Calculated properties

Within DFT (PBEsol), Rb2PdCd2Cl8 (C2/m) is found to have a ⟨ε_∞⟩ of 3.545 and an orientationally averaged refractive index in the long-wavelength limit of 1.883.
Within r2SCAN meta-GGA, Lu2S2Te (Immm) is found to have a ⟨ε_∞⟩ of 6.451 and an orientationally averaged refractive index in the long-wavelength limit of 2.540.
Within DFT-LDA, KAg2VO4 (I-42m) (at 2.5 GPa) (remark: doubtful) is found to have a ⟨ε_∞⟩ of 5.490 and an orientationally averaged refractive index in the long-wavelength limit of 2.343.
MgCd3Zn2Se6 (P1) was studied in DFT (PBEsol) (remark: doubtful), where its ⟨ε_∞⟩ equals 7.103 and its orientationally averaged refractive index in the long-wavelength limit equals 2.665.
Within DFT (PBEsol), LaCN2Cl (P21/m) is found to have a ⟨ε_∞⟩ of 4.907 and an orientationally averaged refractive index in the long-wavelength limit of 2.215.
Within DFT (PBEsol), NaGaIn2F6 (R-3m) is found to have a ⟨ε_∞⟩ of 3.469, an orientationally averaged refractive index in the long-wavelength limit of 1.863 and an extraordinary minus ordinary refractive index of 0.000.
Within r2SCAN+D4, Ca8N2P2TeSe (Amm2) is found to have a ⟨ε_∞⟩ of 6.593 and an orientationally averaged refractive index in the long-wavelength limit of 2.568.
Ba4Tl3InP4 (Cm) was studied in r2SCAN meta-GGA (remark: doubtful), where its ⟨ε_∞⟩ equals 11.14 and its orientationally averaged refractive index in the long-wavelength limit equals 3.338.
Within r2SCAN meta-GGA, RaSnCl3F3 (P1) is found to have a ⟨ε_∞⟩ of 2.569 and an orientationally averaged refractive index in the long-wavelength limit of 1.603.
Within r2SCAN meta-GGA, ZnY2O4 (Fd-3m) is found to have a ⟨ε_∞⟩ of 3.881, an orientationally averaged refractive index in the long-wavelength limit of 1.970 and an extraordinary minus ordinary refractive index of 0.000.
Sc2Se2Te (Immm) was studied in DFT (PBEsol) (remark: doubtful), where its ⟨ε_∞⟩ equals 12.47 and its orientationally averaged refractive index in the long-wavelength limit equals 3.532.
Within DFT (PBEsol), Mg3BAsO3 (P63/mmc) (remark: doubtful) is found to have a ⟨ε_∞⟩ of 8.768 and an orientationally averaged refractive index in the long-wavelength limit of 2.961.